Simulation summary

DFT-r2SCAN gives SnSr2 (space group Pnma, no. 62) an rms displacement of Sr along the a axis at 298 K of 0.138 angstrom, a b-axis RMS displacement of Sr at 298 K of 0.133 angstrom, a square root of the c-axis mean-square displacement (MSD) of Sr at 298 K of 0.126 angstrom, an rms displacement of Sn along the a axis at 298 K of 0.132 angstrom, a b-axis RMS displacement of Sn at 298 K of 0.116 angstrom and a square root of the c-axis mean-square displacement (MSD) of Sn at 298 K of 0.115 angstrom. r²SCAN+rVV10 gives Cd2SnAs4 (space group Pnma) an rms displacement of As along the a axis at 298 K of 0.112 angstrom, a b-axis RMS displacement of As at 298 K of 0.109 angstrom and a square root of the c-axis mean-square displacement (MSD) of As at 298 K of 0.111 angstrom. r²SCAN+rVV10 predicts that Pt3Cs2S4 (space group Fmmm, no. 69) has an rms displacement of S along the a axis at 298 K of 0.128 angstrom, a b-axis RMS displacement of S at 298 K of 0.113 angstrom and a square root of the c-axis mean-square displacement (MSD) of S at 298 K of 0.146 angstrom. DFT-r2SCAN gives MnLa6Ge2S14 (space group P3, no. 143) a square root of the c-axis mean-square displacement (MSD) of La at 298 K of 0.092 angstrom, a √⟨u_⊥c²⟩ of La at 298 K of 0.086 angstrom, a square root of the c-axis mean-square displacement (MSD) of Mn at 298 K of 0.129 angstrom, a √⟨u_⊥c²⟩ of Mn at 298 K of 0.097 angstrom, a square root of the c-axis mean-square displacement (MSD) of Ge at 298 K of 0.076 angstrom and a √⟨u_⊥c²⟩ of Ge at 298 K of 0.090 angstrom. DFT-r2SCAN gives YVO4 (space group I41/amd) a square root of the c-axis mean-square displacement (MSD) of Y at 298 K of 0.065 angstrom, a √⟨u_⊥c²⟩ of Y at 298 K of 0.071 angstrom, a square root of the c-axis mean-square displacement (MSD) of V at 298 K of 0.059 angstrom, a √⟨u_⊥c²⟩ of V at 298 K of 0.070 angstrom, a square root of the c-axis mean-square displacement (MSD) of O at 298 K of 0.086 angstrom and a √⟨u_⊥c²⟩ of O at 298 K of 0.100 angstrom. r²SCAN+rVV10 gives CdTmCsTe3 (space group Cmcm, no. 63) an rms displacement of Cd along the a axis at 298 K of 0.127 angstrom, a b-axis RMS displacement of Cd at 298 K of 0.153 angstrom, a square root of the c-axis mean-square displacement (MSD) of Cd at 298 K of 0.115 angstrom, an rms displacement of Te along the a axis at 298 K of 0.114 angstrom, a b-axis RMS displacement of Te at 298 K of 0.124 angstrom and a square root of the c-axis mean-square displacement (MSD) of Te at 298 K of 0.112 angstrom. DFT-r2SCAN gives Pb2O3 (space group P21/c) an rms displacement of Pb along the a axis at 298 K of 0.094 angstrom, a b-axis RMS displacement of Pb at 298 K of 0.085 angstrom, a square root of the c-axis mean-square displacement (MSD) of Pb at 298 K of 0.092 angstrom, an rms displacement of O along the a axis at 298 K of 0.109 angstrom, a b-axis RMS displacement of O at 298 K of 0.100 angstrom and a square root of the c-axis mean-square displacement (MSD) of O at 298 K of 0.108 angstrom. DFT-r2SCAN gives TaEuNaKO5 (space group P4/nmm, no. 129) a square root of the c-axis mean-square displacement (MSD) of Ta at 298 K of 0.067 angstrom, a √⟨u_⊥c²⟩ of Ta at 298 K of 0.070 angstrom, a square root of the c-axis mean-square displacement (MSD) of O at 298 K of 0.113 angstrom and a √⟨u_⊥c²⟩ of O at 298 K of 0.093 angstrom. DFT-r2SCAN predicts that barium copper sulfur fluoride (space group P4/nmm, no. 129) has a square root of the c-axis mean-square displacement (MSD) of Ba at 298 K of 0.096 angstrom, a √⟨u_⊥c²⟩ of Ba at 298 K of 0.090 angstrom, a square root of the c-axis mean-square displacement (MSD) of Cu at 298 K of 0.129 angstrom, a √⟨u_⊥c²⟩ of Cu at 298 K of 0.169 angstrom, a square root of the c-axis mean-square displacement (MSD) of S at 298 K of 0.109 angstrom and a √⟨u_⊥c²⟩ of S at 298 K of 0.099 angstrom. DFT-r2SCAN predicts that TaGaZn2N4 (space group Pmn21, no. 31) has an rms displacement of Zn along the a axis at 298 K of 0.077 angstrom, a b-axis RMS displacement of Zn at 298 K of 0.073 angstrom, a square root of the c-axis mean-square displacement (MSD) of Zn at 298 K of 0.077 angstrom, an rms displacement of Ga along the a axis at 298 K of 0.062 angstrom, a b-axis RMS displacement of Ga at 298 K of 0.066 angstrom and a square root of the c-axis mean-square displacement (MSD) of Ga at 298 K of 0.068 angstrom. DFT-r2SCAN gives BaZnSnF6 (space group P3) a square root of the c-axis mean-square displacement (MSD) of Ba at 298 K of 0.102 angstrom, a √⟨u_⊥c²⟩ of Ba at 298 K of 0.118 angstrom, a square root of the c-axis mean-square displacement (MSD) of Zn at 298 K of 0.138 angstrom, a √⟨u_⊥c²⟩ of Zn at 298 K of 0.092 angstrom, a square root of the c-axis mean-square displacement (MSD) of Sn at 298 K of 0.113 angstrom and a √⟨u_⊥c²⟩ of Sn at 298 K of 0.122 angstrom. DFT-r2SCAN predicts that SnAl4O7 (space group Pmn21, no. 31) has an rms displacement of Al along the a axis at 298 K of 0.076 angstrom, a b-axis RMS displacement of Al at 298 K of 0.074 angstrom, a square root of the c-axis mean-square displacement (MSD) of Al at 298 K of 0.080 angstrom, an rms displacement of Sn along the a axis at 298 K of 0.088 angstrom, a b-axis RMS displacement of Sn at 298 K of 0.091 angstrom and a square root of the c-axis mean-square displacement (MSD) of Sn at 298 K of 0.087 angstrom. r²SCAN+rVV10 predicts that Lu2CAt2 (space group P-3m1, no. 164) has a square root of the c-axis mean-square displacement (MSD) of Lu at 298 K of 0.085 angstrom, a √⟨u_⊥c²⟩ of Lu at 298 K of 0.090 angstrom, a square root of the c-axis mean-square displacement (MSD) of C at 298 K of 0.097 angstrom, a √⟨u_⊥c²⟩ of C at 298 K of 0.094 angstrom, a square root of the c-axis mean-square displacement (MSD) of At at 298 K of 0.101 angstrom and a √⟨u_⊥c²⟩ of At at 298 K of 0.092 angstrom. DFT-r2SCAN predicts that ZrInCuS3 (space group P21/m, no. 11) has an rms displacement of Zr along the a axis at 298 K of 0.103 angstrom, a b-axis RMS displacement of Zr at 298 K of 0.080 angstrom, a square root of the c-axis mean-square displacement (MSD) of Zr at 298 K of 0.102 angstrom, an rms displacement of S along the a axis at 298 K of 0.104 angstrom, a b-axis RMS displacement of S at 298 K of 0.092 angstrom and a square root of the c-axis mean-square displacement (MSD) of S at 298 K of 0.103 angstrom. DFT-r2SCAN predicts that double perovskite ScCa2SbO6 has an rms displacement of Ca along the a axis at 298 K of 0.080 angstrom, a b-axis RMS displacement of Ca at 298 K of 0.078 angstrom, a square root of the c-axis mean-square displacement (MSD) of Ca at 298 K of 0.083 angstrom, an rms displacement of Sc along the a axis at 298 K of 0.061 angstrom, a b-axis RMS displacement of Sc at 298 K of 0.060 angstrom and a square root of the c-axis mean-square displacement (MSD) of Sc at 298 K of 0.061 angstrom. DFT-r2SCAN gives InSr2SbO6 (space group P21/c, no. 14) an rms displacement of Sr along the a axis at 298 K of 0.082 angstrom, a b-axis RMS displacement of Sr at 298 K of 0.086 angstrom, a square root of the c-axis mean-square displacement (MSD) of Sr at 298 K of 0.082 angstrom, an rms displacement of In along the a axis at 298 K of 0.059 angstrom, a b-axis RMS displacement of In at 298 K of 0.059 angstrom and a square root of the c-axis mean-square displacement (MSD) of In at 298 K of 0.060 angstrom. r²SCAN+U predicts that MoU3K4O12 (space group I4/mmm, no. 139) has a square root of the c-axis mean-square displacement (MSD) of K at 298 K of 0.115 angstrom, a √⟨u_⊥c²⟩ of K at 298 K of 0.116 angstrom, a square root of the c-axis mean-square displacement (MSD) of U at 298 K of 0.050 angstrom, a √⟨u_⊥c²⟩ of U at 298 K of 0.052 angstrom, a square root of the c-axis mean-square displacement (MSD) of Mo at 298 K of 0.057 angstrom and a √⟨u_⊥c²⟩ of Mo at 298 K of 0.060 angstrom. r²SCAN+U gives Cu2Mn3O8 (space group C2/m) an rms displacement of O along the a axis at 298 K of 0.073 angstrom, a b-axis RMS displacement of O at 298 K of 0.066 angstrom and a square root of the c-axis mean-square displacement (MSD) of O at 298 K of 0.071 angstrom. r²SCAN+rVV10 predicts that barium hydroxide iodide (space group Pnma, no. 62) has an rms displacement of H along the a axis at 298 K of 0.227 angstrom, a b-axis RMS displacement of H at 298 K of 0.263 angstrom, a square root of the c-axis mean-square displacement (MSD) of H at 298 K of 0.210 angstrom, an rms displacement of I along the a axis at 298 K of 0.137 angstrom, a b-axis RMS displacement of I at 298 K of 0.146 angstrom and a square root of the c-axis mean-square displacement (MSD) of I at 298 K of 0.149 angstrom. r²SCAN+rVV10 predicts that AgCu2AsTe4 (space group I-42m) has a square root of the c-axis mean-square displacement (MSD) of Te at 298 K of 0.130 angstrom and a √⟨u_⊥c²⟩ of Te at 298 K of 0.123 angstrom. DFT-r2SCAN gives calcium scandate (space group Cmcm, no. 63) an rms displacement of Ca along the a axis at 298 K of 0.066 angstrom, a b-axis RMS displacement of Ca at 298 K of 0.074 angstrom, a square root of the c-axis mean-square displacement (MSD) of Ca at 298 K of 0.091 angstrom, an rms displacement of Sc along the a axis at 298 K of 0.064 angstrom, a b-axis RMS displacement of Sc at 298 K of 0.062 angstrom and a square root of the c-axis mean-square displacement (MSD) of Sc at 298 K of 0.064 angstrom. r²SCAN+U predicts that SrVSi2O6 (space group C2/c) has an rms displacement of Sr along the a axis at 298 K of 0.100 angstrom, a b-axis RMS displacement of Sr at 298 K of 0.071 angstrom, a square root of the c-axis mean-square displacement (MSD) of Sr at 298 K of 0.083 angstrom, an rms displacement of V along the a axis at 298 K of 0.065 angstrom, a b-axis RMS displacement of V at 298 K of 0.064 angstrom and a square root of the c-axis mean-square displacement (MSD) of V at 298 K of 0.067 angstrom. DFT-r2SCAN predicts that Ga3Ta5 (space group I4/mcm, no. 140) has a square root of the c-axis mean-square displacement (MSD) of Ta at 298 K of 0.066 angstrom, a √⟨u_⊥c²⟩ of Ta at 298 K of 0.060 angstrom, a square root of the c-axis mean-square displacement (MSD) of Ga at 298 K of 0.076 angstrom and a √⟨u_⊥c²⟩ of Ga at 298 K of 0.064 angstrom. DFT-r2SCAN predicts that NdPS (space group Pnma, no. 62) has an rms displacement of S along the a axis at 298 K of 0.078 angstrom, a b-axis RMS displacement of S at 298 K of 0.074 angstrom and a square root of the c-axis mean-square displacement (MSD) of S at 298 K of 0.084 angstrom.